Within r²SCAN, monoclinic Hf₄N₃ in C2/m (-2% biaxial strain in the (001) plane) is found to have a unit-cell parameter a of 10.44 angstrom, a cell parameter along the b axis of 3.139 angstrom, a c lattice constant of 5.594 angstrom, a ρ_calc of 13.91 g cm⁻³, an avg. NN distance rNN of 2.215 angstrom and a shortest N–neighbor distance in the first coordination shell of 2.212 angstrom. Within r²SCAN, rhombohedral Hf₃ZrO₈ in R3̄m (at 15 GPa) is found to have a unit-cell parameter a of 3.511 angstrom, a c lattice constant of 34.40 angstrom, a ρ_calc of 10.24 g cm⁻³ and an avg. NN distance rNN of 2.143 angstrom. Within HSE, tetragonal Be₈CoIrAl₂ in P4̄m2 (at 6 GPa) is found to have a unit-cell parameter a of 4.202 angstrom, a c lattice constant of 11.88 angstrom, a ρ_calc of 5.975 g cm⁻³, an avg. NN distance rNN of 2.199 angstrom, a shortest Ir–neighbor distance in the first coordination shell of 2.462 angstrom and a distance from iridium to the furthest atom in its first coordination sphere of 2.606 angstrom. Within GGA-PBEsol, trirutile-type Li₂TiF₆ (at 3 GPa) is found to have a unit-cell parameter a of 4.562 angstrom, a c lattice constant of 8.760 angstrom, a ρ_calc of 3.201 g cm⁻³, an avg. NN distance rNN of 1.890 angstrom, a shortest F–neighbor distance in the first coordination shell of 1.869 angstrom and a distance from fluorine to the furthest atom in its first coordination sphere of 2.027 angstrom. Experimentally, Li2TiF6 (trirutile, P42/mnm) at ambient pressure has a = 4.63 Å. Within r²SCAN, orthorhombic BaCuO₂ in Cmmm (+1.6% uniaxial strain along [010]) is found to have a unit-cell parameter a of 5.649 angstrom, a cell parameter along the b axis of 11.76 angstrom, a c lattice constant of 3.708 angstrom, a ρ_calc of 6.281 g cm⁻³, an avg. NN distance rNN of 2.158 angstrom and a shortest Ba–neighbor distance in the first coordination shell of 2.688 angstrom. Within r²SCAN, tetragonal RhPt₂Cu₄Ni in I4/mmm (-0.5% biaxial strain in the (001) plane) is found to have a unit-cell parameter a of 5.288 angstrom, a c lattice constant of 7.269 angstrom, a ρ_calc of 13.17 g cm⁻³, an avg. NN distance rNN of 2.607 angstrom, a shortest Cu–neighbor distance in the first coordination shell of 2.607 angstrom and a distance from copper to the furthest atom in its first coordination sphere of 2.644 angstrom. trigonal Al₅InP₂As₄ in P3m1 was studied in HSE, where its unit-cell parameter a equals 4.011 angstrom, its c lattice constant equals 19.71 angstrom, its ρ_calc equals 3.696 g cm⁻³, its avg. NN distance rNN equals 2.439 angstrom, its shortest In–neighbor distance in the first coordination shell equals 2.549 angstrom and its distance from indium to the furthest atom in its first coordination sphere equals 2.551 angstrom. trigonal Cu₆Hf₂ZrAs₆ in P3̄1m was studied in r²SCAN, where its unit-cell parameter a equals 6.810 angstrom, its c lattice constant equals 6.344 angstrom, its ρ_calc equals 8.337 g cm⁻³ and its avg. NN distance rNN equals 2.465 angstrom.